DFT results

Q: What does DFT-PBEsol give for MoAu3 [P63/mmc]?
A: The density of states within about 0.2 eV of the Fermi level is 1.017 states/eV per atom, the shear modulus (Hill average) is 49.50 GPa, the Young's modulus (Hill average) is 137.1 GPa, the elastic constant C11 is 237.8 GPa, the elastic constant C12 is 186.2 GPa and the elastic constant C13 is 146.0 GPa.